| crystal | space group | system | theory | remark | result |
|---|---|---|---|---|---|
| Ru5CuAl6 | Immm, no. 71 | neutral interstitial N atom, 24-atom cell | vdW-DF-C09 | - | electronic DOS in a window of about ±0.4 eV centered on the Fermi energy 0.389 states/eV per atom |
| Sr3NiAg | P-1, no. 2 | - | r2SCAN+rVV10 | - | electronic DOS in a window of about ±0.4 eV centered on the Fermi energy 0.821 states/eV per atom |
| YPd5Sn | P4/mmm, no. 123 | - | DFT (PBEsol) | - | electronic DOS in a window of about ±0.4 eV centered on the Fermi energy 0.224 states/eV per atom; G_Hill 51.60 GPa; Young's modulus (Voigt–Reuss–Hill average) 138.2 GPa; elastic stiffness constant C11 186.4 GPa; elastic stiffness constant C12 119.7 GPa; elastic stiffness constant C13 121.3 GPa |
| RhPtCu2 | P4/mmm, no. 123 | - | WC | - | electronic DOS in a window of about ±0.4 eV centered on the Fermi energy 1.369 states/eV per atom |
| Ta3Nb3W2C4 | P3m1, no. 156 | - | HSE06 hybrid DFT | - | electronic DOS in a window of about ±0.4 eV centered on the Fermi energy 0.285 states/eV per atom |
| Pb2CdSe2Te | Immm, no. 71 | - | DFT (PBEsol) | - | electronic DOS in a window of about ±0.4 eV centered on the Fermi energy 0.135 states/eV per atom |
| CrCuAl2 | P4/mmm, no. 123 | - | DFT (PBEsol) | doubtful: it relaxed to a cell whose proportions differ from the given one's by over 8% | electronic DOS in a window of about ±0.4 eV centered on the Fermi energy 0.543 states/eV per atom; spin polarization near the Fermi level 6.73 %; maximum local spin moment 1.271 μB |
| PtPd2Ni5 | Pmm2 | neutral Pd-on-Pt antisite, 32-atom cell | DFT (PBEsol) | - | electronic DOS in a window of about ±0.4 eV centered on the Fermi energy 1.487 states/eV per atom; spin polarization near the Fermi level -54.92 %; total magnetic moment per cell 17.98 μB; maximum local spin moment 0.786 μB |
| Sc2V3O8 | C2/m, no. 12 | F atom occupying an O lattice site (next to 1 Sc and 2 V), 1 in 16 | r2SCAN meta-GGA | doubtful: the average over energy may be far from the value at the Fermi level itself, and can even change the other way | electronic DOS in a window of about ±0.4 eV centered on the Fermi energy 0.236 states/eV per atom |
| TiN | Pm-3m | - | TM | - | electronic DOS in a window of about ±0.4 eV centered on the Fermi energy 0.812 states/eV per atom |
| chi-WCo3 | - | Zn atom occupying a W lattice site, 16.7% Zn | TM | - | electronic DOS in a window of about ±0.4 eV centered on the Fermi energy 0.932 states/eV per atom; spin polarization near the Fermi level -16.53 %; total magnetic moment per cell 9.013 μB; maximum local spin moment 0.664 μB |
| Ca6AuAg | I4/mmm | neutral H interstitial, 32-atom cell | r2SCAN meta-GGA | - | electronic DOS in a window of about ±0.4 eV centered on the Fermi energy 0.810 states/eV per atom |
| B2 RuAl | Pm-3m | As substituting for Ru, 1 in 16 | DFT (PBEsol) | - | electronic DOS in a window of about ±0.4 eV centered on the Fermi energy 0.626 states/eV per atom |
| Fe2Co2PtNi | P3m1, no. 156 | neutral Pt-on-Ni antisite defect, 36-atom cell | HSE06 hybrid DFT | - | electronic DOS in a window of about ±0.4 eV centered on the Fermi energy 0.336 states/eV per atom; spin polarization near the Fermi level -32.73 %; total magnetic moment per cell 67.59 μB; maximum local spin moment 3.404 μB |
| A15 Nb3Pb | Pm-3n, no. 223 | - | r2SCAN meta-GGA | - | electronic DOS in a window of about ±0.4 eV centered on the Fermi energy 1.109 states/eV per atom; largest normal-mode wavenumber at the simulation cell's Brillouin-zone center 183.1 1/cm |
| HfNb2Se6 | - | Sb atom occupying a Nb lattice site in a sheet, 1 in 6 | DFT (PBEsol) | - | electronic DOS in a window of about ±0.4 eV centered on the Fermi energy 0.401 states/eV per atom |
| B11 TiAg | - | Co atom occupying an Ag lattice site, 1 in 16 | r2SCAN+rVV10 | - | electronic DOS in a window of about ±0.4 eV centered on the Fermi energy 0.528 states/eV per atom |
| L12 NbRu3 | Pm-3m, no. 221 | vanadium atom occupying a Nb lattice site, 1 in 8 | r2SCAN meta-GGA | - | electronic DOS in a window of about ±0.4 eV centered on the Fermi energy 1.041 states/eV per atom |
| L12 TiCo3 | Pm-3m | - | r2SCAN meta-GGA | doubtful | electronic DOS in a window of about ±0.4 eV centered on the Fermi energy 0.754 states/eV per atom; spin polarization near the Fermi level -87.88 %; maximum local spin moment 1.310 μB |
| Zr6Sn2O | P4/mnc, no. 128 | - | r2SCAN meta-GGA | - | electronic DOS in a window of about ±0.4 eV centered on the Fermi energy 0.636 states/eV per atom |
| Mg4LaY | F-43m, no. 216 | Ca atom occupying an Y lattice site, 1 in 8 | MS0 | - | electronic DOS in a window of about ±0.4 eV centered on the Fermi energy 0.911 states/eV per atom |
| TiNbPd2Si2 | Pmn21 | As substituting for Si (next to 2 Nb, 4 Pd and 3 Ti), 25% As | SCAN | doubtful: the average over energy may be far from the value at the Fermi level itself, and can even change the other way | electronic DOS in a window of about ±0.4 eV centered on the Fermi energy 0.566 states/eV per atom |
| V3Pd2 | I4/mmm, no. 139 | neutral interstitial O atom, 25-atom cell | r2SCAN meta-GGA | - | electronic DOS in a window of about ±0.4 eV centered on the Fermi energy 0.818 states/eV per atom |
| Ge5Si2C | Pm, no. 6 | Al atom occupying a Ge lattice site (site 4 of 5), 10% Al | N12 | - | electronic DOS in a window of about ±0.4 eV centered on the Fermi energy 0.186 states/eV per atom |